Q: What does r²SCAN give for HfNb3O8 [Immm]?
A: The volume per atom is 12.0 A^3/atom.

Q: What does AM05 give for AlNbO4 [P-4m2]?
A: The volume per atom is 9.7 A^3/atom.

Q: What does r²SCAN+rVV10 give for TaMoS3Se [P3m1] (remark: doubtful: it includes the strain energy of another functional's geometry)?
A: The formation energy per atom is -1.03 eV/atom.

In the lab, CdS (P63mc) shows a band gap of 2.5 eV (wurtzite).
Q: What does HSE06@PBE give for greenockite (cadmium sulfide)?
A: The calculated E_gap is 2.14 eV.

Task: estimate the MACE-MPA-0 (machine-learned potential) result for Pb4SSe2Te [Cm] ((100)-plane biaxial strain: -0.75%).
Answer: strain energy per atom 0.618 meV atom⁻¹ and half-trace of the in-plane stress tensor (compression negative) -0.430 GPa

Task: estimate the PBEsol result for a free-standing 2D crystal of arsenic telluride (strained -0.8% along both in-plane axes).
Answer: mean nearest-neighbour distance 2.716 angstrom, height difference Δz between the highest and lowest atoms 6.080 angstrom, shortest Te–neighbor distance in the first coordination shell 2.641 angstrom and longest Te bond length in the first coordination shell 3.174 angstrom

Q: What does r²SCAN give for Nb3MoO6 [R3]?
A: The volume per atom is 11.3 A^3/atom.

Q: What does LAK give for PtPdIr2Si4 [Pm]?
A: The density of electronic states g(E) within roughly 0.2 eV on either side of the Fermi level is 0.132 states/eV per atom.

Task: estimate the PBEsol result for InGa2BP4 [P3m1] (P3m1 order with 10% unlike pairs) (remark: doubtful: it includes the strain energy of another functional's geometry).
Answer: energy difference ΔE with respect to the P3m1 arrangement having 20% dissimilar-atom pairs -0.797 meV atom⁻¹

Q: What does MACE-MPA-0 (machine-learned potential) give for Cu3Bi2PS6 [P-3m1]?
A: The volume per atom is 18.6 A^3/atom.

Q: What does PBEsol give for MgZnO2 [Pmm2]?
A: The volume per atom is 9.5 A^3/atom.

Q: What does PBE give for Cd3STe2 [I-4m2] (-1% biaxial strain in the (100) plane)?
A: The volume per atom is 31.9 A^3/atom.

When Si0.5Ge0.5 (alloy, amorphous) is measured, the optical gap is 1.43 eV (film, hydrogenated a-Si,Ge:H, about 50 at.% Ge, magnetron sputtered, Tauc plot).
Q: What does GW (G0W0 from PBEsol) give for SiGe [R-3m]?
A: The calculated E_gap is 0.93 eV.

Q: What does r²SCAN give for In2Ga2AlSb5 [R3m]?
A: The calculated E_gap is 0.00 eV.

Q: What does MS2 give for MoWTe4 [P-6m2]?
A: The electron effective mass m* is 0.46 m_0.

Task: estimate the PBE result for Hf2ZrNbO8 [Pmm2] ((001)-plane biaxial strain: +1%).
Answer: strain energy per atom 3.660 meV atom⁻¹ and half-trace of the in-plane stress tensor (compression negative) 5.454 GPa

Q: What does PET-OMat-S (machine-learned potential) give for Sn2Si2Ge3C [Cm]?
A: The volume per atom is 22.0 A^3/atom.

Q: What does PBEsol give for WTeO6 [P4/mmm] (under 15 GPa)?
A: The calculated smallest direct gap is 1.450 eV.

Task: estimate the PBE result for GeSn3O8 [C2/m].
Answer: volume per atom 11.9 A^3/atom

Q: What does r²SCAN give for PbPt2O3 [Cmmm]?
A: The density of electronic states g(E) within roughly 0.2 eV on either side of the Fermi level is 0.362 states/eV per atom.

Task: estimate the rSCAN result for YScInN3 [Cmmm] (remark: doubtful: it includes the strain energy of another functional's geometry).
Answer: E − E(I4mm ordering) 11.87 meV atom⁻¹

Q: What does PET-OMat-S (machine-learned potential) give for In5C3N [P63mc]?
A: The volume per atom is 17.2 A^3/atom.

Task: estimate the PBEsol result for InGaAl2Sb4 [Pmm2].
Answer: directionally averaged hole effective mass (harmonic mean) 0.086 m_0, G_VRH 27.06 GPa and aggregate Young's modulus Y (VRH) 68.88 GPa

Task: estimate the SevenNet-0 (machine-learned potential) result for Zn3InScO6 [R3m].
Answer: formation energy per atom -1.94 eV/atom